Computed values

According to DFT (r2SCAN), orthorhombic Al₂FeY (Cmcm, orthorhombic) has a volume per atom of 18 Å3/atom. At the DFT-LDA level, tetragonal CuIr₂Nb (P4/mmm, tetragonal) shows a volume per atom of 14 Å3/atom. At the MS-PBEl level, rhombohedral Ga₂AuLa (R3̄m, rhombohedral) (+3% biaxial strain parallel to (0001)) shows a volume per atom of 23 Å3/atom. At the DFT (r2SCAN) level, In3Al2As5 (R3m) (+4.5% uniaxial strain along [0001]) shows a volume per atom of 27 Å3/atom. According to DFT (PBEsol), tetragonal NiCu₅Pt₂ (I4/mmm, tetragonal) (-1% biaxial strain parallel to (100)) has a volume per atom of 12 Å3/atom. According to DFT (r2SCAN), trigonal Mn₂MoO₆ (P3̄1m, trigonal) has a volume per atom of 10 Å3/atom. At the MACE-MPA-0 (machine-learned potential) level, cubic Ta₂NaKO₆ (Fm3̄m, cubic) (-1.5% biaxial strain parallel to (001)) shows a volume per atom of 13 Å3/atom. At the MACE-MPA-0 (machine-learned potential) level, TaAlW6 (P4/mmm) shows a volume per atom of 16 Å3/atom.